DFT results

With r2SCAN meta-GGA, we obtain for a (111)-oriented B2 MoW surface (outermost layer Mo, subsurface W and, on the other side, outermost layer W, subsurface Mo) a surface energy averaged over both terminations of 3.55 J m⁻² and an azimuthally averaged mean surface stress (tensile > 0) of 2.3 N/m.